Simulation summary

| Crystal | Space group | Functional | Remark | Result |
|---|---|---|---|---|
| Ga3NiLa | I-4m2 | PBEsol+DMFT | - | calculated electronic band gap 0.00 eV |
| K3Ta2AsO9 | P-3m1 | DSH+SOC | - | calculated electronic band gap 5.32 eV |
| Ni2PtFeN | P4/mmm | M06-SX | not the ground state | magnetic moment per atom 0.00 μB/atom |
| InGa5NPSb4 | Pmm2 | r²SCAN | - | V/N 24.6 Å3/atom |